Computed values

The Al_Y–Si_Y complex in bixbyite Y2O3 (charge 0, spin 1/2, on the Y site with 6 O at a mean 2.28 Å and the Y site with 6 O at a mean 2.28 Å, about C1 symmetry, nucleus: O with 4 Y at 2.23 to 2.29 Å, 4.26 Å from the atom with the most spin) was studied in PBEsol on HSE06 geometries (remark: this charge is never the stable one), where its ¹⁷O isotropic hyperfine coupling constant equals -15.5 MHz, its anisotropic part b of the ¹⁷O hyperfine interaction (A∥ = a_iso + 2b) equals -2.73 MHz, its e²qQ/h for ¹⁷O equals -0.99 MHz and its spin-up minus spin-down electron count in the atom's Voronoi cell equals 0.058 electrons. The C_O–Sc_Hf complex in orthorhombic HfO2 (space group Pca21, no. 29) (charge 0, spin 1/2, on the O site with 3 Hf at a mean 2.10 Å, about C1 symmetry, nucleus: O with 2 Hf at 2.00 to 2.05 Å and 1 Sc at 2.31 Å, 2.86 Å from the atom with the most spin) was studied in r2SCAN on HSE06 geometries (remark: this charge is never the stable one; the electron may be partly the host's own; in a test radical the isotropic part was over 25% off the all-electron value), where its ¹⁷O isotropic hyperfine coupling constant equals -10.1 MHz and its anisotropic part b of the ¹⁷O hyperfine interaction (A∥ = a_iso + 2b) equals -4.14 MHz. The Ta_Hf–Y_Zr complex in ordered Hf0.5Zr0.5O2 (space group Pc, no. 7) (polar orthorhombic phase, Hf and Zr in alternate (001) planes, charge -1, spin 1/2, about C1 symmetry, nucleus: O with 1 Ta at 2.09 Å, 2 Zr at 2.13 to 2.25 Å and 1 Hf at 2.28 Å, 2.09 Å from the atom with the most spin) was studied in r2SCAN on HSE06 geometries (remark: in a test radical the isotropic part was over 25% off the all-electron value), where its ¹⁷O isotropic hyperfine coupling constant equals -0.34 MHz and its anisotropic part b of the ¹⁷O hyperfine interaction (A∥ = a_iso + 2b) equals -2.39 MHz. Within PBEsol on HSE06 geometries, the Ga_Al–La_Al complex in sapphire (Al2O3) (charge +2, spin 1, about C1 symmetry, nucleus: O with 3 Al at 1.86 to 1.95 Å, 1 O at 2.11 Å and 1 La at 2.23 Å, 5.31 Å from the atom with the most spin) is found to have a ¹⁷O isotropic hyperfine coupling constant of -23.0 MHz, an anisotropic part b of the ¹⁷O hyperfine interaction (A∥ = a_iso + 2b) of -24.0 MHz, an e²qQ/h for ¹⁷O of -3.62 MHz and a spin-up minus spin-down electron count in the atom's Voronoi cell of 0.294 electrons. The F_O–N_O complex in rutile SnO2 (space group P42/mnm, no. 136) (charge +1, spin 1/2, about C2v symmetry, nucleus: O with 3 Sn at 2.05 to 2.09 Å, 2.9 Å from the atom with the most spin, mean of 4 alike) was studied in PBEsol on HSE06 geometries, where its ¹⁷O isotropic hyperfine coupling constant equals -0.72 MHz, its anisotropic part b of the ¹⁷O hyperfine interaction (A∥ = a_iso + 2b) equals -4.04 MHz, its e²qQ/h for ¹⁷O equals 6.36 MHz and its spin-up minus spin-down electron count in the atom's Voronoi cell equals 0.022 electrons. The La_Zr–La_Zr complex in monoclinic ZrO2 (space group P21/c, no. 14) (charge -1, spin 1/2, about C1 symmetry, nucleus: O with 2 Zr at 2.09 to 2.15 Å and 2 La at 2.39 to 2.40 Å, 2.52 Å from the atom with the most spin) was studied in HSE06 (remark: this charge is never the stable one), where its ¹⁷O isotropic hyperfine coupling constant equals -7.10 MHz, its anisotropic part b of the ¹⁷O hyperfine interaction (A∥ = a_iso + 2b) equals -8.87 MHz, its spin-up minus spin-down electron count in the atom's Voronoi cell equals 0.048 electrons, its net s-electron spin within the atom's projector augmented-wave sphere equals 0.001 electrons and its PAW-sphere p spin population of the atom equals 0.044 electrons. Within PBEsol on HSE06 geometries, the Li_Ga–S_O complex in beta-Ga2O3 (space group C2/m, no. 12) (charge -1, spin 1/2, on the Ga site with 4 O at a mean 1.84 Å and the O site with 3 Ga at a mean 1.91 Å, about Cs symmetry, nucleus: O with 2 Ga at 1.79 to 1.84 Å and 1 Li at 1.82 Å, 2.86 Å from the atom with the most spin, mean of 2 alike) (remark: this charge is never the stable one) is found to have a ¹⁷O isotropic hyperfine coupling constant of -16.6 MHz, an anisotropic part b of the ¹⁷O hyperfine interaction (A∥ = a_iso + 2b) of -15.0 MHz, an e²qQ/h for ¹⁷O of -5.19 MHz and a spin-up minus spin-down electron count in the atom's Voronoi cell of 0.096 electrons. Within PBEsol on HSE06 geometries, Ir_Ti in tetragonal SrTiO3 (space group I4/mcm, no. 140) (charge 0, spin 1/2, about C1 symmetry, nucleus: O with 2 Ti at 1.89 to 2.03 Å and 2 Sr at 2.67 to 2.69 Å, 4.26 Å from the atom with the most spin) (remark: some of the distortion may be the host's own) is found to have a ¹⁷O isotropic hyperfine coupling constant of -1.02 MHz, an anisotropic part b of the ¹⁷O hyperfine interaction (A∥ = a_iso + 2b) of -2.15 MHz, an e²qQ/h for ¹⁷O of -0.55 MHz and a spin-up minus spin-down electron count in the atom's Voronoi cell of 0.014 electrons. Within HSE06, Ag on Zn's site next to Al on Zn's site in wurtzite ZnO (space group P63mc) (charge +1, spin 1/2, about C1 symmetry, nucleus: O with 3 Zn at 1.94 to 1.99 Å and 1 Ag at 2.13 Å, 2.13 Å from the atom with the most spin) is found to have a ¹⁷O isotropic hyperfine coupling constant of -13.5 MHz, an anisotropic part b of the ¹⁷O hyperfine interaction (A∥ = a_iso + 2b) of -16.8 MHz, an e²qQ/h for ¹⁷O of -1.34 MHz, a quadrupolar asymmetry parameter ηQ of 0.38, a spin-up minus spin-down electron count in the atom's Voronoi cell of 0.097 electrons and a net s-electron spin within the atom's projector augmented-wave sphere of 0.002 electrons. The F_O–Sr_La complex in A-type La2O3 (charge +1, spin 1/2, on the O site with 6 La at a mean 2.73 Å, about C1 symmetry, nucleus: O with 5 La at 2.79 to 2.83 Å, 1 Sr at 2.83 Å and 6 O at 2.98 to 3.19 Å, with the most spin) was studied in r2SCAN on HSE06 geometries (remark: a lower, rearranged state exists; in a test radical the isotropic part was over 25% off the all-electron value), where its ¹⁷O isotropic hyperfine coupling constant equals -74.2 MHz and its anisotropic part b of the ¹⁷O hyperfine interaction (A∥ = a_iso + 2b) equals -101 MHz. The C_N–O_N complex in cubic BN (charge +1, spin 1/2, about C1 symmetry, nucleus: O with 4 B at 1.61 to 1.67 Å, part of the defect, 2.58 Å from the atom with the most spin) was studied in r2SCAN on HSE06 geometries (remark: in a test radical the isotropic part was over 25% off the all-electron value), where its ¹⁷O isotropic hyperfine coupling constant equals 0.70 MHz and its anisotropic part b of the ¹⁷O hyperfine interaction (A∥ = a_iso + 2b) equals -0.43 MHz. Within PBEsol on HSE06 geometries, Fe on Ga's site next to O on N's site in wurtzite GaN (space group P63mc) (charge +1, spin 5/2, about Cs symmetry, nucleus: O with 3 Ga at 2.02 to 2.04 Å and 1 Fe at 2.03 Å, part of the defect, 2.03 Å from the atom with the most spin) is found to have a ¹⁷O isotropic hyperfine coupling constant of -9.64 MHz, an anisotropic part b of the ¹⁷O hyperfine interaction (A∥ = a_iso + 2b) of -2.16 MHz, an e²qQ/h for ¹⁷O of 1.11 MHz and a spin-up minus spin-down electron count in the atom's Voronoi cell of 0.130 electrons.